| Formula | System | Theory | Remark | Reaction enthalpy at 298 K [eV] |
|---|---|---|---|---|
| the reaction Rh(CH2CHCH2)(CO)2(g) + 6 HCOOH(g) → Rh(s) + 11 CO(g) + 11/2 H2(g) + 3 H2O(g) | - | CCSD(T) with measured sublimation enthalpies | - | 5.18 |
| reaction 2 MoOF4(g) + 3 H2(g) → Mo(s) + MoO2F2(g) + 6 HF(g) | - | CCSD(T) with measured sublimation enthalpies | - | -0.16 |
| reaction Ru(MeCp)2(g) + 12 NH3(g) → Ru(s) + 12 HCN(g) + 19 H2(g) | - | ωB97M-V with measured sublimation enthalpies | this method missed its lab check | 21.88 |
| reaction IrCl(CO)3(g) + 1/2 [AlI3]2(g) → Ir(s) + AlClI2(g) + 3 CO(g) + 1/2 I2(g) | - | ωB97M(2) with measured sublimation enthalpies | the same calculation in ωB97M-V missed its lab check | 2.36 |
| reaction NiCp(NO)(g) + 2 SiH3CH3(g) → NiSi2(s) + CpH(g) + 3/2 H2(g) + NO(g) + 2 CH4(g) | - | ωB97M(2) with measured sublimation enthalpies and rev-vdW-DF2's formation energy of the solid | the same calculation in ωB97M-V missed its lab check | -0.54 |
| the reaction Ru(acac)3(g) + 6 Al(CH3CH(CH2)CH3)3(g) → RuAl6(s) + Hacac(g) + 2 CH3CHCHC(CH3)O(g) + 18 CH3C(CH2)CH3(g) + 11/2 H2(g) + 2 H2O(g) | Hacac: acetylacetone (enol), acac: acetylacetonate | ωB97M-V with measured sublimation enthalpies and rev-vdW-DF2's formation energy of the solid | this method missed its lab check | 9.06 |
| the reaction 3 Ir(CH2CHCH2)3(g) + 10 SiH3Cl(g) → Ir3Si5(s) + 9 CH3CHCH2(g) + 5 SiCl2(g) + 21/2 H2(g) | - | CCSD(T) with measured sublimation enthalpies and rev-vdW-DF2's formation energy of the solid | - | -4.25 |
| reaction NbCl5(gas) + 13/2 SiH3Cl(gas) ⟶ NbSi2(solid) + 5/4 SiCl4(gas) + 13/4 SiH2Cl2(gas) + 13/2 H2(gas) | - | CCSD(T) with measured sublimation enthalpies and rev-vdW-DF2's formation energy of the solid | - | -3.95 |